We ran vdW-DF-C09 on the (110) surface of WPtNi [I4mm] (7.7 Å film) and found that its calculated band gap is 0.00 eV.
When the (100) surface of Fe8Pt [I4/mmm] (12.8 Å film) is calculated with HISS, the density of states within about 0.2 eV of the Fermi level is 0.262 states/eV per atom, the spin polarisation near the Fermi level is -25.52 % and the largest spin moment on one atom is 3.357 μB.
Measurements on ZrV2O7 (Pa-3) find a = 8.773 Å (cubic, ceramic, 300 K, XRD Rietveld refinement). We ran r²SCAN on zirconium vanadate [Pa-3, cubic] and found that its lattice constant a is 8.914 Å.
We ran HSE on the (010) surface of Mg2Pd3As2 [C2/m] (9.2 Å film) and found that its density of states within about 0.2 eV of the Fermi level is 0.326 states/eV per atom.
When intermetallic Ta3In [P4/mmm, tetragonal] is calculated with PET-OMat-S (machine-learned potential), the volume is 19.0 Å³/atom.
When the (100) surface of GaAl4N5 [I-4] (3.5 Å film) is calculated with GGA-PBEsol, the surface energy is 3.49 J/m2.
We ran WC on the (100) surface of Ga4AlSb5 [I-4] (4.8 Å film) and found that its ionization potential is 4.41 eV.
We ran HLE17 on tantalum pentoxide [C2/m, monoclinic] and found that its electron effective mass is 0.82 m_e.
When germanium incorporated on the phosphorus sublattice (site 1 of 2) in In3PAs2 [Pm, monoclinic] (1/4 substitution) is calculated with r2SCAN+rVV10, the substitution energy is 1.44 eV.
When the (010) surface of Ca2ScSbO6 [P21/c] (11.3 Å film) is calculated with r²SCAN, the surface energy is 1.52 J/m2.
When W2Ru3Ir3 [Pm] is calculated with GGA-PBEsol, the density of states within about 0.4 eV of the Fermi level is 0.554 states/eV per atom.
When the (010) surface of Mg2YAu [Cmcm] (15.2 Å film) is calculated with r2SCAN+SOC, the density of states within about 0.2 eV of the Fermi level is 0.567 states/eV per atom.